First-principles data

PtZrSe<sub>2</sub>Te<sub>2</sub> (No. 156), point defect v<sub>Te</sub><sup>0</sup> (site 4 of 4), 36-atom cell, from the pure elements
functional: r²SCAN+rVV10
defect formation energy: 1.79 eV

Pt<sub>4</sub>S<sub>2</sub>Se<sub>3</sub>Te<sub>3</sub> (No. 6), point defect v<sub>Se</sub><sup>0</sup> (site 1 of 3), 24-atom cell, from the pure elements
functional: rev-vdW-DF2
remark: doubtful: it includes the strain energy of another functional's geometry
defect formation energy: 1.70 eV

Ca2PdIn (P4/mmm), neutral Ca vacancy, 32-atom cell, from the pure elements
functional: r2SCAN meta-GGA
remark: doubtful
defect formation energy: 1.18 eV

GeSi8C (Cm), neutral Si-on-Ge antisite, 60-atom cell, from the pure elements
functional: PET-OMAD-S (machine-learned potential)
defect formation energy: -0.07 eV

GaZn<sub>2</sub>Y<sub>3</sub> (No. 123), point defect O<sub>i</sub><sup>0</sup>, 24-atom cell, from the pure elements
functional: DFT (PBEsol)
defect formation energy: -4.53 eV

Y<sub>8</sub>S<sub>7</sub> (No. 139), point defect v<sub>S</sub><sup>0</sup> (site 3 of 3), 30-atom cell, S-rich
functional: r2SCAN meta-GGA
defect formation energy: 4.52 eV

Mo<sub>3</sub>NbAs<sub>6</sub> (No. 8), point defect B<sub>i</sub><sup>0</sup>, 30-atom cell, from the pure elements
functional: MACE-MPA-0 (machine-learned potential)
defect formation energy: 0.51 eV

CsCoC4O4 (I-4), neutral Co vacancy, 40-atom cell, from the pure elements
functional: r²SCAN+rVV10
remark: doubtful: the cell isn't fully relaxed
defect formation energy: 5.18 eV

PtIrGe (No. 216), point defect Pt<sub>i</sub><sup>0</sup>, 24-atom cell, from the pure elements
functional: HSE06 hybrid DFT
remark: doubtful: it includes the strain energy of another functional's geometry
defect formation energy: 1.89 eV

Al4PSb3 (R3m), neutral Sb-on-P antisite, 32-atom cell, from the pure elements
functional: r2SCAN meta-GGA
defect formation energy: 0.46 eV

Pd<sub>4</sub>HfMg<sub>3</sub> (No. 139), point defect v<sub>Hf</sub><sup>0</sup>, 32-atom cell, from the pure elements
functional: r2SCAN meta-GGA
defect formation energy: 2.45 eV

Ga<sub>4</sub>In<sub>2</sub>P<sub>3</sub>As<sub>3</sub> (No. 115), point defect P<sub>i</sub><sup>0</sup>, 24-atom cell, from the pure elements
functional: r2SCAN meta-GGA
defect formation energy: 3.02 eV